DFT (PBE) predicts that LaBiSe3 (space group Pnma) has a volume of 28.9 Å³ per atom.